Computed values

An O atom (bonded to 3 In and 1 Zn; 3.63 Å from the defect) at interstitial H (charge +1; as a hydroxyl; nearest metals Zn at 2.5 Å, In at 2.5 Å, Ga at 2.6 Å, Zn at 2.7 Å and Zn at 3.0 Å) in amorphous indium gallium zinc oxide with an atomic ratio of In:Ga:Zn = 5:1:6 was studied in LAK on r²SCAN geometries (remark: such values missed their lab check; a learned potential made the glass; includes a lasting rearrangement of the glass), where its ¹⁷O C_Q equals -0.81 MHz.
Within LAK on r²SCAN geometries, an O atom (bonded to 2 In, 1 Ga and 1 Zn; 3.77 Å from the defect) at an O vacancy holding one H (charge +1; as H on metal; the missing O was bonded to 1 In, 1 Ga and 1 Zn; nearest metals In at 1.9 Å, Ga at 2.3 Å, Zn at 2.4 Å, In at 2.8 Å and In at 3.4 Å) in glassy InGaZnO4 (remark: such values missed their lab check; a learned potential made the glass) is found to have a ¹⁷O C_Q of -1.98 MHz.